| crystal | system | theory | remark | XPS chemical shift ΔEb of the O 1s level relative to its mean in the defect-free film [eV] |
|---|---|---|---|---|
| amorphous InGaZnO4 (cooled at 3 K/ps) | O atom (neighbours Ga at 1.84 Å (which has 5 O), Zn at 2.01 Å (4 O), In at 2.13 Å (6 O), In at 2.30 Å (5 O); 3.32 Å from the defect) at an O vacancy holding one H (charge -1; as H on metal; the missing O was bonded to 2 In and 1 Ga; nearest metals Ga at 1.7 Å, In at 1.8 Å, In at 2.2 Å, Ga at 3.3 Å and Zn at 3.5 Å) | r²SCAN ΔSCF | not checked against measurements; a learned potential made the glass; it may ionize in a larger cell; metals trap two of the electrons, and in HSE06 such forms are almost never as stable as charge +1; without the cell's charged background, about 0.2 eV higher per unit of positive charge | -0.16 |